Calculations on CdBe2S3 (space group I-4m2, No. 119) with PET-OMAD-S (machine-learned potential) yield an elastic stiffness c44 of 44.85 GPa, a Poisson's ratio (Voigt–Reuss–Hill average) of 0.293, an aggregate compressional wave velocity V_P of 5.976 km/s, a polycrystalline shear wave velocity of 3.235 km/s and a Debye temperature from elastic wave velocities of 416.4 K.